Calculated properties

r2SCAN+DMFT at 600 K with a fixed double counting, paramagnetic predicts that Fe3Ni3P2 [C2, monoclinic] has a paramagnet's gap by DMFT of 0.0 eV, a largest instantaneous local moment along one axis by DMFT of 2.34 μB and a paramagnet's largest lasting local moment along one axis by DMFT of 1.79 μB.

r2SCAN+DMFT at 600 K with a fixed double counting, paramagnetic gives Y6FeNi [P21/m] (double counting: fixed, bands: r2scan, kelvin: 600) a paramagnet's gap by DMFT of 0.0 eV, a mass enhancement by DMFT of 1.09, an electronic heat capacity coefficient γ by DMFT, per formula unit of 20.7 mJ/(mol K²), a paramagnet's largest lasting local moment along one axis by DMFT of 0.35 μB and a largest instantaneous local moment along one axis by DMFT of 1.83 μB.

r2SCAN+DMFT at 600 K with a fixed double counting, paramagnetic predicts that Mo2CrB2 [P4/mbm, tetragonal] (double counting: fixed, bands: r2scan, kelvin: 600) has a paramagnet's gap by DMFT of 0.0 eV, a mass enhancement by DMFT of 1.23, an electronic heat capacity coefficient γ by DMFT, per formula unit of 8.6 mJ/(mol K²), a paramagnet's largest lasting local moment along one axis by DMFT of 0.29 μB and a largest instantaneous local moment along one axis by DMFT of 1.87 μB.

r2SCAN+DMFT at 600 K with a fixed double counting, paramagnetic gives Fe2PdSb6 [P21, monoclinic] (double counting: fixed, bands: r2scan, kelvin: 600) a paramagnet's gap by DMFT of 0.0 eV, a paramagnet's largest lasting local moment along one axis by DMFT of 0.63 μB and a largest instantaneous local moment along one axis by DMFT of 1.73 μB.

PBEsol+DMFT at 600 K with a fixed double counting, paramagnetic predicts that VNiB [Cmcm, orthorhombic] (double counting: fixed, bands: pbesol, kelvin: 600) has a paramagnet's gap by DMFT of 0.0 eV, a mass enhancement by DMFT of 1.34, an electronic heat capacity coefficient γ by DMFT, per formula unit of 6.3 mJ/(mol K²), a paramagnet's largest lasting local moment along one axis by DMFT of 0.12 μB and a largest instantaneous local moment along one axis by DMFT of 1.81 μB.

r2SCAN+DMFT at 600 K with J = 1.1 eV, paramagnetic gives CoTa2O7 [I-4m2, tetragonal] (j: 1.1, double counting: following, bands: r2scan, kelvin: 600) a paramagnet's gap by DMFT of 0.0 eV, a paramagnet's largest lasting local moment along one axis by DMFT of 0.98 μB and a largest instantaneous local moment along one axis by DMFT of 1.62 μB.

r2SCAN+DMFT at 600 K with a fixed double counting, paramagnetic predicts that NiPd2Cu [Fm-3m, cubic] (double counting: fixed, bands: r2scan, kelvin: 600) has a paramagnet's gap by DMFT of 0.0 eV, a paramagnet's largest lasting local moment along one axis by DMFT of 0.72 μB and a largest instantaneous local moment along one axis by DMFT of 1.05 μB.

PBEsol+DMFT at 600 K with a fixed double counting, paramagnetic predicts that FePd2 [Pnma, orthorhombic] (double counting: fixed, bands: pbesol, kelvin: 600) has a paramagnet's gap by DMFT of 0.0 eV, a paramagnet's largest lasting local moment along one axis by DMFT of 2.91 μB and a largest instantaneous local moment along one axis by DMFT of 3.04 μB.

PBEsol+DMFT at 600 K, paramagnetic predicts that Ba2CrNb4O9 [Pmmm, orthorhombic] (double counting: following, bands: pbesol, kelvin: 600) has a paramagnet's gap by DMFT of 0.0 eV, a lasting local moment by DMFT of 1.55 μB and an instantaneous local moment by DMFT of 2.19 μB.

PBEsol+DMFT at 600 K with a fixed double counting, paramagnetic predicts that Ti6Cr6SnGe5 [P-62m, hexagonal] (double counting: fixed, bands: pbesol, kelvin: 600) has a paramagnet's gap by DMFT of 0.0 eV, a mass enhancement by DMFT of 3.05, an electronic heat capacity coefficient γ by DMFT, per formula unit of 262.7 mJ/(mol K²), a lasting local moment by DMFT of 1.87 μB and an instantaneous local moment by DMFT of 2.73 μB.

r2SCAN+DMFT at 600 K with a fixed double counting, paramagnetic predicts that ZrTi3Nb2Mn12 [P-62m] (double counting: fixed, bands: r2scan, kelvin: 600) has a paramagnet's gap by DMFT of 0.0 eV, a paramagnet's largest lasting local moment along one axis by DMFT of 0.89 μB and a largest instantaneous local moment along one axis by DMFT of 2.24 μB.

PBEsol+DMFT at 600 K with a fixed double counting, paramagnetic predicts that CoNi2Cu [Fm-3m, cubic] (double counting: fixed, kelvin: 600) has a paramagnet's gap by DMFT of 0.0 eV, a paramagnet's largest lasting local moment along one axis by DMFT of 1.70 μB and a largest instantaneous local moment along one axis by DMFT of 1.88 μB.

r2SCAN+DMFT at 600 K with a fixed double counting, paramagnetic gives Fe3Rh4In [Im-3m, cubic] (double counting: fixed, bands: r2scan, kelvin: 600) a paramagnet's gap by DMFT of 0.0 eV, a paramagnet's largest lasting local moment along one axis by DMFT of 2.91 μB and a largest instantaneous local moment along one axis by DMFT of 3.05 μB.

r2SCAN+DMFT at 600 K with a fixed double counting, paramagnetic gives Li3Ti3SbTe4 [R3m, rhombohedral] (double counting: fixed, bands: r2scan, kelvin: 600) a paramagnet's gap by DMFT of 0.0 eV, a paramagnet's largest lasting local moment along one axis by DMFT of 1.66 μB and a largest instantaneous local moment along one axis by DMFT of 2.00 μB.

PBEsol+DMFT at 600 K with a fixed double counting, paramagnetic predicts that Sc2V2SnGe [I4mm, tetragonal] (double counting: fixed, bands: pbesol, kelvin: 600) has a paramagnet's gap by DMFT of 0.0 eV, a mass enhancement by DMFT of 1.22, an electronic heat capacity coefficient γ by DMFT, per formula unit of 23.5 mJ/(mol K²), a paramagnet's largest lasting local moment along one axis by DMFT of 0.46 μB and a largest instantaneous local moment along one axis by DMFT of 1.97 μB.

r2SCAN+DMFT at 600 K with a fixed double counting, paramagnetic gives K2MoCrAs2 [P-6, hexagonal] (double counting: fixed, bands: r2scan, kelvin: 600) a paramagnet's gap by DMFT of 0.0 eV, a paramagnet's largest lasting local moment along one axis by DMFT of 2.84 μB and a largest instantaneous local moment along one axis by DMFT of 3.21 μB.

r2SCAN+DMFT at 600 K with a fixed double counting, paramagnetic gives FeNi3Ge4 [Pm, monoclinic] (double counting: fixed, bands: r2scan, kelvin: 600) a paramagnet's gap by DMFT of 0.0 eV, a paramagnet's largest lasting local moment along one axis by DMFT of 0.64 μB and a largest instantaneous local moment along one axis by DMFT of 1.79 μB.

PBEsol+DMFT at 600 K with a fixed double counting, paramagnetic gives Co3Ni3C [P-31m] a paramagnet's gap by DMFT of 0.0 eV, a mass enhancement by DMFT of 2.26, an electronic heat capacity coefficient γ by DMFT, per formula unit of 59.5 mJ/(mol K²), a largest instantaneous local moment along one axis by DMFT of 1.66 μB and a paramagnet's largest lasting local moment along one axis by DMFT of 0.87 μB.

PBEsol+DMFT at 600 K with a fixed double counting, paramagnetic predicts that CrIr2MoO10 [P1, triclinic] (double counting: fixed, bands: pbesol, kelvin: 600) has a paramagnet's gap by DMFT of 0.0 eV, a mass enhancement by DMFT of 2.46, an electronic heat capacity coefficient γ by DMFT, per formula unit of 61.6 mJ/(mol K²), a paramagnet's largest lasting local moment along one axis by DMFT of 1.74 μB and a largest instantaneous local moment along one axis by DMFT of 2.36 μB.

r2SCAN+DMFT at 600 K with a fixed double counting, paramagnetic gives Sc2ZrFe2Ru4Sb3 [I4/mmm, tetragonal] (double counting: fixed, bands: r2scan, kelvin: 600) a paramagnet's gap by DMFT of 0.0 eV, a paramagnet's largest lasting local moment along one axis by DMFT of 0.73 μB and a largest instantaneous local moment along one axis by DMFT of 1.72 μB.

PBEsol+DMFT at 600 K with a fixed double counting, paramagnetic predicts that LiSr4CuNi2N4 [Cmmm, orthorhombic] (double counting: fixed, bands: pbesol, kelvin: 600) has a paramagnet's gap by DMFT of 0.5 eV, a paramagnet's largest lasting local moment along one axis by DMFT of 0.87 μB and a largest instantaneous local moment along one axis by DMFT of 1.11 μB.

r2SCAN+DMFT at 600 K with a fixed double counting, paramagnetic predicts that CoCr3Te6 [P-31m, trigonal] (double counting: fixed, kelvin: 600) has a paramagnet's gap by DMFT of 0.0 eV, a paramagnet's largest lasting local moment along one axis by DMFT of 3.37 μB and a largest instantaneous local moment along one axis by DMFT of 3.60 μB.

r2SCAN+DMFT at 600 K with a fixed double counting, paramagnetic gives Fe3CoAl4 [P1, triclinic] a paramagnet's gap by DMFT of 0.0 eV, a largest instantaneous local moment along one axis by DMFT of 2.05 μB and a paramagnet's largest lasting local moment along one axis by DMFT of 1.32 μB.

PBEsol+DMFT at 600 K with a fixed double counting, paramagnetic predicts that CrGe2 [Pnma, orthorhombic] (double counting: fixed, bands: pbesol, kelvin: 600) has a paramagnet's gap by DMFT of 0.0 eV, a mass enhancement by DMFT of 1.60, an electronic heat capacity coefficient γ by DMFT, per formula unit of 3.1 mJ/(mol K²), a paramagnet's largest lasting local moment along one axis by DMFT of 0.50 μB and a largest instantaneous local moment along one axis by DMFT of 2.14 μB.

PBEsol+DMFT at 600 K with a fixed double counting, paramagnetic predicts that VSi4C5 [I-4, tetragonal] (double counting: fixed, bands: pbesol, kelvin: 600) has a paramagnet's gap by DMFT of 0.0 eV, a mass enhancement by DMFT of 1.90, an electronic heat capacity coefficient γ by DMFT, per formula unit of 24.8 mJ/(mol K²), a paramagnet's largest lasting local moment along one axis by DMFT of 0.85 μB and a largest instantaneous local moment along one axis by DMFT of 1.82 μB.

PBEsol+DMFT at 600 K with U = 4 eV and a fixed double counting, paramagnetic predicts that Co4Ni [I4/m, tetragonal] (u: 4.0, double counting: fixed, bands: pbesol, kelvin: 600) has a paramagnet's gap by DMFT of 0.0 eV, a mass enhancement by DMFT of 1.66, an electronic heat capacity coefficient γ by DMFT, per formula unit of 51.4 mJ/(mol K²), a paramagnet's largest lasting local moment along one axis by DMFT of 0.63 μB and a largest instantaneous local moment along one axis by DMFT of 1.59 μB.

r2SCAN+DMFT at 600 K with a fixed double counting, paramagnetic gives Ca2LuY2Co5C5 [P-4m2, tetragonal] (double counting: fixed, bands: r2scan, kelvin: 600) a paramagnet's gap by DMFT of 0.0 eV, a paramagnet's largest lasting local moment along one axis by DMFT of 0.68 μB and a largest instantaneous local moment along one axis by DMFT of 1.50 μB.

r2SCAN+DMFT at 600 K with a fixed double counting, paramagnetic gives V11Mn8Al5 [Cmmm, orthorhombic] (double counting: fixed, bands: r2scan, kelvin: 600) a paramagnet's gap by DMFT of 0.0 eV, a paramagnet's largest lasting local moment along one axis by DMFT of 0.97 μB and a largest instantaneous local moment along one axis by DMFT of 2.19 μB.

r2SCAN+DMFT at 600 K with a fixed double counting, paramagnetic gives Zr6Ti12O [R-3m, rhombohedral] a paramagnet's gap by DMFT of 0.0 eV, a mass enhancement by DMFT of 1.13, an electronic heat capacity coefficient γ by DMFT, per formula unit of 42.2 mJ/(mol K²), an instantaneous local moment by DMFT of 1.63 μB and a lasting local moment by DMFT of 0.14 μB.

In the lab, Fe5Si3 (P63/mcm) shows a band gap of 0 eV (metallic, no gap). PBEsol+DMFT at 600 K with a fixed double counting, paramagnetic gives Fe5Si3 [I4/mcm, tetragonal] (double counting: fixed, bands: pbesol, kelvin: 600) a paramagnet's gap by DMFT of 0.0 eV, a mass enhancement by DMFT of 2.39, an electronic heat capacity coefficient γ by DMFT, per formula unit of 77.1 mJ/(mol K²), a paramagnet's largest lasting local moment along one axis by DMFT of 1.11 μB and a largest instantaneous local moment along one axis by DMFT of 1.99 μB.

r2SCAN+DMFT at 600 K with a fixed double counting, paramagnetic predicts that MoCrB4 [P3m1, trigonal] (double counting: fixed, bands: r2scan, kelvin: 600) has a paramagnet's gap by DMFT of 0.0 eV, a paramagnet's largest lasting local moment along one axis by DMFT of 1.01 μB and a largest instantaneous local moment along one axis by DMFT of 2.15 μB.

r2SCAN+DMFT at 600 K with a fixed double counting, paramagnetic predicts that Th4FeCoC4H2 [Pmmm, orthorhombic] (double counting: fixed, bands: r2scan, kelvin: 600) has a paramagnet's gap by DMFT of 0.0 eV, a paramagnet's largest lasting local moment along one axis by DMFT of 1.81 μB and a largest instantaneous local moment along one axis by DMFT of 2.30 μB.